CoRb3F6 (I4/mmm)
functional: PBE
max. atomic spin moment ms: 3.197 μB